First-principles data

* triclinic TaGa4Zn8Sb3N16 (P1): HSE calculated band gap 2.3 eV